DFT results

* Si(100)-(2×1), with one H on each dimer atom, band of the Si-H stretch of SiH bonded to three Si (one mode per cell) at the reacting site after the step Si-H* + HfBr4 → Si-HfBr3* + HBr, 1.2 nm² cell: rev-vdW-DF2 (remark: the product may have lower forms) vibrational frequency in the harmonic approximation 2105 1/cm
* amorphous SiO2 with 4.1 OH per nm², band of the rock of CH3 bonded to Si (the highest in wavenumber of 3 such; 2 modes per cell) at the reacting site after the step O-H* + SiMe3Cl → O-SiMe2Cl* + CH4, 1.5 nm² cell: r2SCAN+rVV10 (remark: such values missed their lab check in r2SCAN+rVV10; one small patch, and a learned potential made the glass; the product may have lower forms) intensity-weighted mean harmonic frequency 843 1/cm, ν̃_harm with H replaced by ²H 721 1/cm